- TaVC in No. 10: r2SCAN+rVV10 ρ 11.03 g/cm³, energy relative to competing phases 34 meV/atom, E_coh per atom 7.61 eV/atom, DOS at the Fermi level 0.33 per eV per atom
- Cu2MgIn2S5 in Cm: vdW-DF-cx ρ 4.20 g/cm³, energy relative to competing phases 35 meV/atom
- Sc2NiIn8 in P4/mmm: DFT-r2SCAN ρ 7.43 g/cm³, energy relative to competing phases 6 meV/atom, E_coh per atom 3.24 eV/atom, DOS at the Fermi level 0.36 per eV per atom
- CaMn3Al9 in No. 12: DFT-r2SCAN ρ 3.57 g/cm³, energy relative to competing phases 3 meV/atom, E_coh per atom 3.66 eV/atom, DOS at the Fermi level 0.39 per eV per atom
- K2Sr2Si2O7 in No. 162: DFT-r2SCAN ρ 3.62 g/cm³, energy relative to competing phases 52 meV/atom, E_coh per atom 5.55 eV/atom
- Mg4RhGa3 in No. 25: DFT-r2SCAN ρ 4.74 g/cm³, energy relative to competing phases 68 meV/atom, E_coh per atom 2.89 eV/atom, DOS at the Fermi level 0.35 per eV per atom
- Cs10Mo6N15 in No. 167: DFT-r2SCAN ρ 4.90 g/cm³, energy relative to competing phases -61 meV/atom, E_coh per atom 4.23 eV/atom, DOS at the Fermi level 0.20 per eV per atom
- CsCl-type MgPd in No. 221: DFT-r2SCAN ρ 6.91 g/cm³, energy relative to competing phases -78 meV/atom, E_coh per atom 3.62 eV/atom, DOS at the Fermi level 0.399 per eV per atom
- Mg2CdO3 in P-3m1: DFT-r2SCAN ρ 5.49 g/cm³, energy relative to competing phases 53 meV/atom, E_coh per atom 4.52 eV/atom
- Cu2CoTeO6 in No. 73: r2SCAN+U+rVV10 ρ 6.25 g/cm³, energy relative to competing phases 0 meV/atom
- Ba2Ag2Sn in No. 15: DFT-r2SCAN ρ 6.54 g/cm³, energy relative to competing phases 25 meV/atom, E_coh per atom 3.10 eV/atom, DOS at the Fermi level 0.10 per eV per atom
- MoCoB2 in No. 62: DFT-r2SCAN ρ 8.11 g/cm³, energy relative to competing phases 52 meV/atom, E_coh per atom 6.04 eV/atom, DOS at the Fermi level 0.47 per eV per atom
- rocksalt barium oxide: DFT-r2SCAN ρ 5.87 g/cm³, energy relative to competing phases -502 meV/atom; vs measured: density = 5.992 g/cm³
- α-titanium monoxide in No. 12: DFT-r2SCAN ρ 4.95 g/cm³, energy relative to competing phases 55 meV/atom, E_coh per atom 6.51 eV/atom, DOS at the Fermi level 0.12 per eV per atom; vs measured: density = 4.93 g/cm³ (α, monoclinic, theoretical density); TiO (phase not stated): cohesive energy = 1238.8 kJ/mol (standard enthalpy of atomisation at 298 K)
- Sr2Cu3Ga5 in No. 72: DFT-r2SCAN ρ 6.21 g/cm³, energy relative to competing phases 37 meV/atom, E_coh per atom 3.32 eV/atom, DOS at the Fermi level 0.37 per eV per atom
- DyPt2Ge2 in No. 139: r2SCAN+rVV10 ρ 12.76 g/cm³, energy relative to competing phases 89 meV/atom, DOS at the Fermi level 0.51 per eV per atom